Calculated properties

With SevenNet-l3i5 (machine-learned potential), we obtain for Ti-site In (In_Ti) (6-fold site) in titanium monoxide (TiO) (P-62m) (1 out of 18) an energy of substitution of 4.41 eV.